Calculated properties

crystal & system & theory & remark & result \\
\hline
the gas-phase reaction [AlMe2(NEt2)]2 → 2 AlMe2(NEt2) & - & a collision-limit estimate on ωB97M-V//PBE0-D3(BJ) & not checked against measurements & log10 of an upper bound on the high-pressure rate constant in s⁻¹ (200 °C) -3.8; log10 of an upper bound on the high-pressure rate constant in s⁻¹ (300 °C) 0.5; log10 of an upper bound on the high-pressure rate constant in s⁻¹ (400 °C) 3.4 \\
gas-phase reaction Ti(NMe2)3(acac) → Ti(NMe2)3 + acac & acac: acetylacetonato & a collision-limit estimate on ωB97M-V//PBE0-D3(BJ) & not checked against measurements; unsure, as CCSD(T) disagrees & log10 of an upper bound on the high-pressure rate constant in s⁻¹ (200 °C) -24.8; log10 of an upper bound on the high-pressure rate constant in s⁻¹ (300 °C) -16.8; log10 of an upper bound on the high-pressure rate constant in s⁻¹ (400 °C) -11.2 \\
gas-phase reaction MgCl(NHtBu) → MgCl + NHtBu & - & a collision-limit estimate on ωB97M-V//PBE0-D3(BJ) & not checked against measurements & log10 of an upper bound on the high-pressure rate constant in s⁻¹ (200 °C) -17.7; log10 of an upper bound on the high-pressure rate constant in s⁻¹ (300 °C) -11.3; log10 of an upper bound on the high-pressure rate constant in s⁻¹ (400 °C) -6.9 \\
gas-phase reaction WEtF5 → WF5 + Et & - & a collision-limit estimate on ωB97M(2)//PBE0-D3(BJ) & not checked against measurements & log10 of an upper bound on the high-pressure rate constant in s⁻¹ (200 °C) -1.5; log10 of an upper bound on the high-pressure rate constant in s⁻¹ (300 °C) 2.3; log10 of an upper bound on the high-pressure rate constant in s⁻¹ (400 °C) 4.9 \\
gas-phase reaction Co(C2H4)(CO)2(NO) → Co(C2H4)(CO)(NO) + CO & - & a collision-limit estimate on r²SCAN-D4//PBE0-D3(BJ) & not checked against measurements; the functionals disagree widely; the program warned about an electronic state & log10 of an upper bound on the high-pressure rate constant in s⁻¹ (200 °C) 1.9; log10 of an upper bound on the high-pressure rate constant in s⁻¹ (300 °C) 4.7; log10 of an upper bound on the high-pressure rate constant in s⁻¹ (400 °C) 6.6 \\
the gas-phase reaction Ge(mmp)2 → Ge(mmp) + mmp & mmp: 1-methoxy-2-methyl-2-propoxo & a collision-limit estimate on PBE0-D3(BJ) & not checked against measurements & log10 of an upper bound on the high-pressure rate constant in s⁻¹ (200 °C) -20.2; log10 of an upper bound on the high-pressure rate constant in s⁻¹ (300 °C) -12.9; log10 of an upper bound on the high-pressure rate constant in s⁻¹ (400 °C) -7.7 \\
gas-phase reaction Co(acnac)3 → Co(acnac)2 + acnac & acnac: 4-methylamino-3-penten-2-onato & a collision-limit estimate on r²SCAN-D4//PBE0-D3(BJ) & not checked against measurements; the functionals disagree widely; a ground state's spin is unsure & log10 of an upper bound on the high-pressure rate constant in s⁻¹ (200 °C) -0.6; log10 of an upper bound on the high-pressure rate constant in s⁻¹ (300 °C) 3.6; log10 of an upper bound on the high-pressure rate constant in s⁻¹ (400 °C) 6.6 \\
gas-phase reaction NbF5(AsH3) → NbF5 + AsH3 & - & a collision-limit estimate on r²SCAN-D4//PBE0-D3(BJ) & not checked against measurements; at the collision or kT/h limit & log10 of an upper bound on the high-pressure rate constant in s⁻¹ (200 °C) 13.0 \\
gas-phase reaction LaCl2(SH) → LaCl2 + SH & - & a collision-limit estimate on ωB97M(2)//PBE0-D3(BJ) & not checked against measurements & log10 of an upper bound on the high-pressure rate constant in s⁻¹ (200 °C) -26.1; log10 of an upper bound on the high-pressure rate constant in s⁻¹ (300 °C) -18.6; log10 of an upper bound on the high-pressure rate constant in s⁻¹ (400 °C) -13.3 \\
the gas-phase reaction PH2(vinyl) → PH2 + vinyl & - & a collision-limit estimate on r²SCAN-D4//PBE0-D3(BJ) & not checked against measurements & log10 of an upper bound on the high-pressure rate constant in s⁻¹ (200 °C) -15.8; log10 of an upper bound on the high-pressure rate constant in s⁻¹ (300 °C) -9.8; log10 of an upper bound on the high-pressure rate constant in s⁻¹ (400 °C) -5.6 \\
gas-phase reaction SiCl2(SMe2) → SiCl2 + Me2S & - & a collision-limit estimate on PBE0-D3(BJ) & not checked against measurements & log10 of an upper bound on the high-pressure rate constant in s⁻¹ (200 °C) 8.5; log10 of an upper bound on the high-pressure rate constant in s⁻¹ (300 °C) 10.1; log10 of an upper bound on the high-pressure rate constant in s⁻¹ (400 °C) 11.2 \\
gas-phase reaction W(SiMe3)F5 → WF5 + SiMe3 & - & a collision-limit estimate on ωB97M-V//PBE0-D3(BJ) & not checked against measurements & log10 of an upper bound on the high-pressure rate constant in s⁻¹ (200 °C) -1.0; log10 of an upper bound on the high-pressure rate constant in s⁻¹ (300 °C) 2.7; log10 of an upper bound on the high-pressure rate constant in s⁻¹ (400 °C) 5.2 \\
the gas-phase reaction SeH(NHtBu) → SeH + NHtBu & - & a collision-limit estimate on ωB97M(2)//PBE0-D3(BJ) & not checked against measurements & log10 of an upper bound on the high-pressure rate constant in s⁻¹ (200 °C) -7.1; log10 of an upper bound on the high-pressure rate constant in s⁻¹ (300 °C) -2.7; log10 of an upper bound on the high-pressure rate constant in s⁻¹ (400 °C) 0.4 \\
gas-phase reaction PtF2 → PtF + F & - & a collision-limit estimate on ωB97M-V//PBE0-D3(BJ) & not checked against measurements; spin-orbit coupling is treated only roughly & log10 of an upper bound on the high-pressure rate constant in s⁻¹ (200 °C) -28.3; log10 of an upper bound on the high-pressure rate constant in s⁻¹ (300 °C) -20.4; log10 of an upper bound on the high-pressure rate constant in s⁻¹ (400 °C) -14.8 \\
gas-phase reaction MgBr2 → MgBr + Br & - & a collision-limit estimate on ωB97M(2)//PBE0-D3(BJ) & not checked against measurements & log10 of an upper bound on the high-pressure rate constant in s⁻¹ (200 °C) -26.4; log10 of an upper bound on the high-pressure rate constant in s⁻¹ (300 °C) -18.9; log10 of an upper bound on the high-pressure rate constant in s⁻¹ (400 °C) -13.6 \\
gas-phase reaction PCl2(OEt) → PCl2 + OEt & - & a collision-limit estimate on CCSD(T)//PBE0-D3(BJ) & not checked against measurements & log10 of an upper bound on the high-pressure rate constant in s⁻¹ (200 °C) -20.9; log10 of an upper bound on the high-pressure rate constant in s⁻¹ (300 °C) -13.8; log10 of an upper bound on the high-pressure rate constant in s⁻¹ (400 °C) -8.8 \\
gas-phase reaction SnCpCl3 → SnCl3 + Cp & - & a collision-limit estimate on CCSD(T)//PBE0-D3(BJ) & not checked against measurements & log10 of an upper bound on the high-pressure rate constant in s⁻¹ (200 °C) -5.6; log10 of an upper bound on the high-pressure rate constant in s⁻¹ (300 °C) -1.1; log10 of an upper bound on the high-pressure rate constant in s⁻¹ (400 °C) 2.0 \\
gas-phase reaction HfCl(NMe2)3 → HfCl(NMe2)2 + NMe2 & - & a collision-limit estimate on ωB97M-V//PBE0-D3(BJ) & not checked against measurements & log10 of an upper bound on the high-pressure rate constant in s⁻¹ (200 °C) -24.2; log10 of an upper bound on the high-pressure rate constant in s⁻¹ (300 °C) -16.4; log10 of an upper bound on the high-pressure rate constant in s⁻¹ (400 °C) -11.0 \\
gas-phase reaction In(dmp) → In + dmp & dmp: 3-dimethylaminopropyl & a collision-limit estimate on ωB97M(2)//PBE0-D3(BJ) & not checked against measurements; spin-orbit coupling is treated only roughly & log10 of an upper bound on the high-pressure rate constant in s⁻¹ (200 °C) -10.0; log10 of an upper bound on the high-pressure rate constant in s⁻¹ (300 °C) -5.2; log10 of an upper bound on the high-pressure rate constant in s⁻¹ (400 °C) -1.9 \\
gas-phase reaction CoCp(CO)(PH3) → CoCp(CO) + PH3 & - & a collision-limit estimate on r²SCAN-D4//PBE0-D3(BJ) & not checked against measurements & log10 of an upper bound on the high-pressure rate constant in s⁻¹ (200 °C) 4.7; log10 of an upper bound on the high-pressure rate constant in s⁻¹ (300 °C) 7.2; log10 of an upper bound on the high-pressure rate constant in s⁻¹ (400 °C) 8.8 \\
gas-phase reaction [Lu(OEt)3]2 → 2 Lu(OEt)3 & - & a collision-limit estimate on ωB97M(2)//PBE0-D3(BJ) & not checked against measurements & log10 of an upper bound on the high-pressure rate constant in s⁻¹ (200 °C) -10.2; log10 of an upper bound on the high-pressure rate constant in s⁻¹ (300 °C) -4.3; log10 of an upper bound on the high-pressure rate constant in s⁻¹ (400 °C) -0.1 \\
gas-phase reaction P(SMe)3 → P(SMe)2 + SMe & - & a collision-limit estimate on CCSD(T)//PBE0-D3(BJ) & not checked against measurements & log10 of an upper bound on the high-pressure rate constant in s⁻¹ (200 °C) -8.7; log10 of an upper bound on the high-pressure rate constant in s⁻¹ (300 °C) -3.9; log10 of an upper bound on the high-pressure rate constant in s⁻¹ (400 °C) -0.5 \\
gas-phase reaction W(OtBu)5 → W(OtBu)4 + OtBu & - & a collision-limit estimate on ωB97M-V//PBE0-D3(BJ) & not checked against measurements & log10 of an upper bound on the high-pressure rate constant in s⁻¹ (200 °C) -10.2; log10 of an upper bound on the high-pressure rate constant in s⁻¹ (300 °C) -4.7; log10 of an upper bound on the high-pressure rate constant in s⁻¹ (400 °C) -0.9 \\
gas-phase reaction GaH2(OSiMe3) → GaH2 + OSiMe3 & - & a collision-limit estimate on PBE0-D3(BJ) & not checked against measurements & log10 of an upper bound on the high-pressure rate constant in s⁻¹ (200 °C) -30.7; log10 of an upper bound on the high-pressure rate constant in s⁻¹ (300 °C) -22.2; log10 of an upper bound on the high-pressure rate constant in s⁻¹ (400 °C) -16.1 \\